crystal  space group  method  remark  ratio of maximum to minimum directional lattice thermal conductivity at room temperature from the Boltzmann transport equation with r2SCAN+U  lowest directional κ_L at room temperature (r2SCAN+U, phonon BTE) [W/(m K)]  r2SCAN+U direction-averaged lattice thermal conductivity κ_L at room temperature [W/(m K)]
NiPt₃O₆  Pbam, No. 55  Boltzmann equation in r2SCAN+U  without scattering by spins  1.76  24.03  31.1